Simulation summary

HSE run on vacancy-ordered double perovskite Rb2PdCl6 finished: high-frequency dielectric constant = 3.46, refractive index n = 1.86, birefringence = 0.000, reflectance in the transparent region below the gap = 0.091, αel = 25.2 Å³ per formula unit
r²SCAN run on Ca2BiAlO6 in #14 finished: high-frequency dielectric constant = 4.38, phonon contribution to the static permittivity = 12.3, refractive index n = 2.09, birefringence = 0.019, reflectance in the transparent region below the gap = 0.125, αel = 14.8 Å³ per formula unit
HSE run on TiRu7O16 in Immm finished: high-frequency dielectric constant = 9.72, refractive index n = 3.12, birefringence = 0.077, reflectance in the transparent region below the gap = 0.264, αel = 44.9 Å³ per formula unit
HSE run on AsSe2 in #12 finished: high-frequency dielectric constant = 12.5, refractive index n = 3.54, birefringence = 1.595, reflectance in the transparent region below the gap = 0.313, αel = 14.5 Å³ per formula unit
r²SCAN and r²SCAN+rVV10 run on Sn2O3 in R-3 finished: high-frequency dielectric constant = 4.37, phonon contribution to the static permittivity = 4.87, refractive index n = 2.09, birefringence = 0.098, reflectance in the transparent region below the gap = 0.124, αel = 10.6 Å³ per formula unit
r²SCAN run on Ca2Hf7O16 in R-3 finished: high-frequency dielectric constant = 4.24, phonon contribution to the static permittivity = 14.3, refractive index n = 2.06, birefringence = 0.016, reflectance in the transparent region below the gap = 0.120, αel = 37.7 Å³ per formula unit
r²SCAN run on Ba2MgO3 in C2/c finished: high-frequency dielectric constant = 3.72, phonon contribution to the static permittivity = 14.8, refractive index n = 1.93, birefringence = 0.022, reflectance in the transparent region below the gap = 0.101, αel = 12.0 Å³ per formula unit
HSE run on Ba4NiSbO8 in Cmmm finished: high-frequency dielectric constant = 4.62, refractive index n = 2.15, birefringence = 0.265, reflectance in the transparent region below the gap = 0.133, αel = 28.5 Å³ per formula unit